Calculated properties

GaF₃ in the amorphous phase, reaction Ga* + F* + Hhfac(g) → Ga(hfac)* + HF(g) at a top Ga atom (originally bonded to 5 F), 1.39 nm² cell by RPBE//r2SCAN+rVV10 (remark: not checked against measurements; one site of one small amorphous model) → ΔE_uptake of the ligand 0.03 eV
gas-phase dissociative ionization e⁻ + LaEtCl2 → LaEtCl + Cl⁺ + 2 e⁻ by CCSD(T)//ωB97X-D3(BJ) (remark: not checked against measurements) → thermochemical threshold at 0 K 18.22 eV
(2×1) Si(100) with H on every dimer atom, one each, etch step (*Si)2SiF2 + HF(g) + HF(g) → (*Si)SiF3 + *SiH + HF(g) (HF breaking the Si-Si back bond, with a second HF as the proton's relay; once the site has reacted with 1 HF), 1.18 nm² cell by transition-state theory on HSE06-D3(BJ)//r2SCAN+rVV10 (remark: r2SCAN+rVV10 missed its lab check on barriers; other bonds change too) → lg(k/s⁻¹) at 25 °C, reactant already adsorbed -16.3, lg(k/s⁻¹) at 250 °C, reactant already adsorbed -4.6, lg(k/s⁻¹) at 600 °C, reactant already adsorbed 1.6
(CH₃)₃CNH₂* dissociation to (CH₃)₃CNH* + H* at the (110) surface of tungsten by optB88-vdW//rev-vdW-DF2 (remark: not checked against measurements) → energy of reaction with all species adsorbed separately -0.81 eV
gaseous MoCpH, name: (cyclopentadienyl)hydridomolybdenum by r2SCAN-D4//ωB97X-D3(BJ) (remark: not checked against measurements) → anion vertical detachment energy 1.22 eV
Ru(0001), with a quarter layer of O in hcp hollows (2×2), surface Ru atom (bonded to O and 9 Ru, and to P of the adsorbate; 1.0 Å below the adsorbate-free surface's top heavy atom; one of 2 alike) beside reacted PH3 (split into PH2 (on Ru) and H (on Ru)), coverage 0.99 per nm² by PBEsol ΔSCF on r2SCAN+rVV10 geometries (remark: its lab check passed, but had no case like this; other products may be lower) → ruthenium 3d5/2 electron binding energy below the Fermi level after calibration against a single experimental peak 280.03 eV, ΔEB(Ru 3d5/2) relative to the substrate line 0.04 eV
gaseous MoH3, name: molybdenum trihydride by ωB97M-V//ωB97X-D3(BJ) (remark: not checked against measurements) → vertical IP 8.85 eV, adiabatic ionisation energy to the rearranged cation 7.50 eV, EA_vert 0.44 eV, adiabatic EA 1.15 eV, anion vertical detachment energy 1.84 eV
the gas-phase dissociative ionization e⁻ + MgF(NH2) → MgF⁺ + NH2 + 2 e⁻ by CCSD(T)//ωB97X-D3(BJ) (remark: not checked against measurements) → thermochemical threshold at 0 K 11.37 eV
indium gallium zinc oxide (space group R3m, no. 160), H interstitial (Hᵢ) by HSE06 hybrid DFT (remark: a lower state may be missing) → most positive stable charge 1 e, lowest stable charge state 0.00 e
a rearranged form of hydroxylated hexagonal La2O3(0001), with OH, after adsorbing 5.0 HF per nm², 1.20 nm² cell by HSE06//r2SCAN+rVV10 (remark: a rebuilt layer, which a real surface needn't reach) → vacuum potential energy step change from the unmodified surface, relative to the deep-slab potential 0.75 eV
Si–N scission reaction between F⁻ and a water-solvated silicon nitride cluster (SiF₃-NHSiH₃), 3 further explicit waters, etchant at 1 mol/L, associative path by ωB97M-V/C-PCM//B3LYP-D4 (remark: this method missed its lab check) → ΔG(isolated reactants → Si–N cleavage TS4) at 25 °C -40.4 kJ/mol, Gibbs free energy change from the separated reactants to the product complex at 25 °C -59.1 kJ/mol
the reaction Al(CH3)3* → Al(CH3)2* + CH3* on Al/Ni-terminated NiAl(110) precovered with 7.5 CH3 per nm², 0.94 nm² cell by RPBE//rev-vdW-DF2 (remark: the barrier may be too high, as the path starts above the reactants' lowest state; the saddle has no imaginary mode on a rigid slab) → saddle-point energy with respect to the gaseous reactant 2.35 eV